First-principles data

We ran PBEsol on the Cd_In defect in barium indium oxide (BaInO3) (space group Pm-3m) (1 of 7 replaced) and found that its N(E) within ~0.4 eV of EF is 0.829 states/eV per atom.